Calculated properties

At the binary-encounter-Bethe (BEB) theory on Hartree-Fock orbitals with an ωB97M-V threshold level, gaseous MgCp(SiH3) (name: (cyclopentadienyl)(silyl)magnesium) (remark: not checked against measurements) shows a total electron-impact ionization cross section Q_ion(10 eV) of 0.604 Å², a total electron-impact ionization cross section Q_ion(12 eV) of 1.92 Å², a total electron-impact ionization cross section Q_ion(15 eV) of 4.24 Å², a total electron-impact ionization cross section Q_ion(20 eV) of 8.30 Å², a total electron-impact ionization cross section Q_ion(30 eV) of 13.8 Å² and a total electron-impact ionization cross section Q_ion(50 eV) of 17.6 Å².

At the binary-encounter-Bethe (BEB) theory on G0W0 levels//ωB97X-D3(BJ) level, gaseous WF3Cl2 (name: dichlorotrifluorotungsten) (remark: not checked against measurements) shows a total electron-impact ionization cross section Q_ion(10 eV) of 0.0446 Å², a total electron-impact ionization cross section Q_ion(12 eV) of 0.168 Å², a total electron-impact ionization cross section Q_ion(15 eV) of 1.13 Å², a total electron-impact ionization cross section Q_ion(20 eV) of 3.88 Å², a total electron-impact ionization cross section Q_ion(30 eV) of 8.36 Å² and a total electron-impact ionization cross section Q_ion(50 eV) of 12.5 Å².

According to binary-encounter-Bethe (BEB) theory on G0W0 levels//ωB97X-D3(BJ), gaseous ZnEt(iPr) (name: ethyl(isopropyl)zinc) (remark: not checked against measurements) has a total electron-impact ionization cross section Q_ion(10 eV) of 0.266 Å², a total electron-impact ionization cross section Q_ion(12 eV) of 0.832 Å², a total electron-impact ionization cross section Q_ion(15 eV) of 2.76 Å², a total electron-impact ionization cross section Q_ion(20 eV) of 6.80 Å², a total electron-impact ionization cross section Q_ion(30 eV) of 12.6 Å² and a total electron-impact ionization cross section Q_ion(50 eV) of 17.3 Å².

At the binary-encounter-Bethe (BEB) theory on G0W0 levels//ωB97X-D3(BJ) level, gaseous Zr(OMe)4 (name: tetramethoxozirconium) (remark: not checked against measurements) shows a total electron-impact ionization cross section Q_ion(10 eV) of 0.0144 Å², a total electron-impact ionization cross section Q_ion(12 eV) of 1.07 Å², a total electron-impact ionization cross section Q_ion(15 eV) of 3.14 Å², a total electron-impact ionization cross section Q_ion(20 eV) of 8.37 Å², a total electron-impact ionization cross section Q_ion(30 eV) of 15.9 Å² and a total electron-impact ionization cross section Q_ion(50 eV) of 22.6 Å².

According to binary-encounter-Bethe (BEB) theory on G0W0 levels//ωB97X-D3(BJ), gaseous P(SiH3)3 (name: tris(silyl)phosphine) (remark: not checked against measurements) has a total electron-impact ionization cross section Q_ion(10 eV) of 0.0683 Å², a total electron-impact ionization cross section Q_ion(12 eV) of 0.870 Å², a total electron-impact ionization cross section Q_ion(15 eV) of 3.64 Å², a total electron-impact ionization cross section Q_ion(20 eV) of 8.45 Å², a total electron-impact ionization cross section Q_ion(30 eV) of 14.5 Å² and a total electron-impact ionization cross section Q_ion(50 eV) of 17.9 Å².

According to binary-encounter-Bethe (BEB) theory on G0W0 levels//ωB97X-D3(BJ), gaseous CoCl2(PMe3) (name: dichloro(trimethylphosphine)cobalt) (remark: not checked against measurements) has a total electron-impact ionization cross section Q_ion(10 eV) of 0.0740 Å², a total electron-impact ionization cross section Q_ion(12 eV) of 0.923 Å², a total electron-impact ionization cross section Q_ion(15 eV) of 3.33 Å², a total electron-impact ionization cross section Q_ion(20 eV) of 8.18 Å², a total electron-impact ionization cross section Q_ion(30 eV) of 15.2 Å² and a total electron-impact ionization cross section Q_ion(50 eV) of 21.2 Å².

At the binary-encounter-Bethe (BEB) theory on G0W0 levels//ωB97X-D3(BJ) level, gaseous SnMe3(SiMe3) (name: trimethyl(trimethylsilyl)tin) (remark: not checked against measurements) shows a total electron-impact ionization cross section Q_ion(10 eV) of 0.345 Å², a total electron-impact ionization cross section Q_ion(12 eV) of 1.66 Å², a total electron-impact ionization cross section Q_ion(15 eV) of 4.71 Å², a total electron-impact ionization cross section Q_ion(20 eV) of 11.6 Å², a total electron-impact ionization cross section Q_ion(30 eV) of 20.8 Å² and a total electron-impact ionization cross section Q_ion(50 eV) of 27.2 Å².

At the binary-encounter-Bethe (BEB) theory on Hartree-Fock orbitals with an ωB97M-V threshold level, gaseous pyrimidine (remark: not checked against measurements) shows a total electron-impact ionization cross section Q_ion(10 eV) of 0.00789 Å² and a total electron-impact ionization cross section Q_ion(12 eV) of 0.464 Å².